Computed values

silver (111) surface, bare before adsorption, with 20.8 × 10¹⁴ Cl atoms/cm² adsorbed, lateral cell area of 0.86 nm²; r2SCAN+rVV10 (remark: a rebuilt layer, which a real surface needn't reach; from a provisional projection); mean ICOHP of the intact back bonds to Ag before the modification (lifted surface Ag bonded to 3 Cl of the added atoms): -0.64 eV; mean ICOHP of the intact back bonds to Ag after the modification (lifted surface Ag bonded to 3 Cl of the added atoms): -0.60 eV